We ran PBEsol on HSE06 geometries on the Ga_Mg-Ga_Mg associate in rock salt MgO (charge +1, spin 1/2, about C2v symmetry, nucleus: Ga with 6 O at 2.03 to 2.04 Å, part of the defect, 3.07 Å from the atom with the most spin) (remark: this charge is never the stable one) and found that its ⁶⁹Ga quadrupole coupling constant is 2.72 MHz and its net spin within the atom's Voronoi cell is 0.011 electrons. When the reaction O-AlMeCl* + N2H4 → O-AlCl(NHNH2)* + CH4 (co-reactant's ligand exchange; following O-H* + AlMe2Cl → O-AlMeCl* + CH4; the grafted Al is bonded to one O and one OH of the surface) on SiO2(101) (α-cristobalite, 4.9 single silanols/nm²) (cell area 1.63 nm²) is calculated with RPBE//r2SCAN+rVV10 (remark: r2SCAN+rVV10 missed its lab check on barriers; a lower path may exist), the barrier height ΔE‡ referenced to the adsorbed reactant state is 1.31 eV, the barrier height measured from the separated reactants is 0.44 eV and the E_a,rev (from adsorbed products) is 1.01 eV. We ran r2SCAN molecular dynamics on one impact of a neutral 25 eV Ar atom on initially bare TiN(100), after 5.6 exchanges per nm² of N for O (0° incidence (along the surface normal), flight line 1.02 Å from O at the top and 1.35 Å from Ti 0.2 Å beneath the top, slab temperature 0 K, depth = distance below the highest host atom, negative if above) (remark: one trajectory, not a mean) and found that its depth of the incident particle at 1.2 fs is -3.82 angstrom, its depth of the incident particle at 7.1 fs is -3.17 angstrom, its depth of the incident particle at 13 fs is -2.52 angstrom, its depth of the incident particle at 18.9 fs is -1.88 angstrom, its depth of the incident particle at 26.3 fs is -1.16 angstrom and its depth of the incident particle at 31.9 fs is -0.76 angstrom. When the uptake of one C3H4O4 by [Sb(OH)6]⁻ in water, releasing 2 H2O and forming [Sb(C3H2O4)(OH)4]⁻ (ligand, in any protonation state: malonate) is calculated with PBE0-D3(BJ)/SMD//B3LYP-D4 with no outer waters (remark: not checked against measurements, and ωB97M-V/SMD's mean absolute error on binding constants is 9.3 log units), the log K_eq at 25 °C is 6.7. We ran r2SCAN on PBEsol geometries on Ti36Al24O40 with an amorphous structure (melt-quench model) (remark: its elements have begun to separate, so it may depend on the cell's size; not fully relaxed; a learned potential made the glass) and found that its Fermi-level density of states is 0.43 states/(eV atom). We ran G0W0@ωB97X-D3(BJ)//ωB97X-D3(BJ) on gaseous CF3O (name: trifluoromethoxy radical) (remark: not checked against measurements) and found that its negative of the energy of occupied level 13 relative to vacuum, counted from the highest, degenerate levels grouped is 33.0 eV, its negative of the energy of occupied level 14 relative to vacuum, counted from the highest, degenerate levels grouped is 34.8 eV and its negative of the energy of occupied level 15 relative to vacuum, counted from the highest, degenerate levels grouped is 39.2 eV. We ran a mean-field microkinetic model on optB88-vdW//rev-vdW-DF2 (worse than guessing on published processes) on the thermal (non-plasma) ABC-type ALD of Ni on Ni(111) with A = NiCp2, B = O2, C = NH3 (doses: 10 Pa for 2 s then 100 Pa for 10 s then 100 Pa for 10 s, with 5 s purges) (remark: this model missed its lab check; the model has no sink for the precursor's carbon, so any that stays limits growth; saturation is unsure, as dense layers rebuild the surface; no growth of Ni, with solid C favoured; that may be false, as this functional puts deposition too far uphill; a gap in growth may be false, as a full layer can jam in the model) and found that its net per-cycle Ni growth at 200 °C is 0.0056 atoms/nm². We ran HSE06 on Sr on Hf's site next to Ti on Hf's site in HfZrO4 (space group Pc) (an ordered alloy, in its lowest form at each charge) (remark: the pair may not be bound; its two charges lie on unlike sites or axes; not checked against measurements) and found that its E(4−/3−) - E_VBM is 5.37 eV, its pressure coefficient of the (-3/-4) charge transition level with respect to the valence band edge is 28 meV/GPa and its ∂(E_CBM − ε(-3/-4))/∂P is -17 meV/GPa.